Computed values

HgCo₂S₂ in I4/mmm by GGA-PBE → site magnetic moment (max.) 0.46 Bohr magnetons, magnetisation μ0M 0.10 T, spin polarization ratio at the Fermi energy (absolute value) 41 %, E(lowest non-FM order) − E(FM) 0.0 meV per magnetic atom
NaMg₄V₃O₁₂ in I4̄2d by r²SCAN → magnetization M 0.00 μB per atom
CoIr₆Al in Fm3̄m by r²SCAN → magnetization M 0.00 μB per atom
HfN-gated GaN with a 13-monolayer nitride barrier (layer sequence 7×Al, In, Al, Ga, 3×Al) and In in channel monolayer 5 at strain ε = +0% by our DFT code (PBE) (remark: planes in order from the GaN) → sheet carrier density 22.4 10¹²/cm², minimum nitride-plane buckling 0.57 angstrom, depth of the two-dimensional electron gas 9.91 angstrom, subband splitting ΔE 0.336 eV
BaCaYAlPo₅ in Cmc2₁, H interstitial defect by the study of a defect (r2SCAN, against HSE06's band edges) → defect formation enthalpy at mid-gap EF under the growth conditions most favourable to the defect 1.50 eV
Zn-doped (10^19.7 cm⁻³) AlSb alloyed with 7% AlAs and grown at 900 °C with an anion share of 0.7 by VASP (PBEsol with hybrid band edges) (remark: in holes, at the solubility limit) → log10 of the maximum achievable doping in cm⁻³ 19.95
MgSc₂Te₄ in Fd3̄m by r2SCAN+rVV10 → volume 31.3 Å3/atom
CrB-type VB by r2SCAN+rVV10 → ΔEf -0.93 eV atom⁻¹ [experimental value: formation enthalpy -138.49 kJ/mol (298 K)]
TlGaS2 in I4/mcm by optB86b-vdW → volume 23.6 Å3/atom
HfO2: monoclinic HfO2 with 2 N added and 1 O removed, in charge state −2, structure f51c13 by our DFT code (PBEsol) → E − E_initial -2.52 eV
SmTc2B2 in Fddd by r²SCAN → ΔEf -0.36 eV atom⁻¹
WS2, doped with 10^19 cm⁻³ Ta, grown at 900 °C with anion share 0.6 by VASP (PBEsol with hybrid band edges) (remark: an upper limit) → log10 of the compensating charge density in cm⁻³ 12
Ba incorporated in a 8-nanometer Ga₁₈In₁₈N₃₆ film by HSE06 configuration-coordinate curves, with band edges from PBE+U shifted to HSE06 → classical barrier for electron capture 0.000124 eV
ZrS₂Cl₂ in P1̄ by HSE06+D3 → theoretical band gap 2.37 eV
three-coordinate N in the HfO₂ layer of a HfO₂ (6 nm)/SiO₂ (1.28 nm) gate stack by HSE06 trap levels in a multiphonon trap-assisted tunnelling and Tsu-Esaki device model → log10(J_gate in A/cm2) -6.27
L12 La₃In by GGA-PBEsol → magnetization M 0.00 μB per atom